| formula | system | theory | remark | O K-edge NEXAFS onset shift referenced to the same atom without the defect [eV] | ΔE_centroid (O K-edge XAS, relative to the same atom without the defect) [eV] |
|---|---|---|---|---|---|
| amorphous InGaZnO4 of low density (5.53 g/cm³) | O atom (neighbours Ga at 1.85 Å (which has 4 O), Ga at 1.87 Å (4 O), In at 2.21 Å (5 O); 2.94 Å from the defect) at an O vacancy (charge 0; the missing O was bonded to 2 In and 1 Ga; nearest metals Ga at 1.8 Å, In at 1.8 Å, In at 2.7 Å, Ga at 2.9 Å and Zn at 3.3 Å) | r²SCAN with a full core hole | such values missed their lab check; a learned potential made the glass | -0.17 | 0.12 |
| amorphous In-Ga-Zn oxide (In:Ga:Zn = 3:2:1) | O atom (of a hydroxyl; neighbours Ga at 1.85 Å (which has 4 O), Zn at 2.18 Å (5 O); H at 0.972 Å; 0.97 Å from the defect) at interstitial H (charge +1; as a hydroxyl; nearest metals Ga at 2.4 Å, Zn at 2.5 Å, Ga at 3.1 Å, In at 3.2 Å and Zn at 3.7 Å) | r²SCAN with half a core hole | such values missed their lab check; a learned potential made the glass | 2.38 | 1.34 |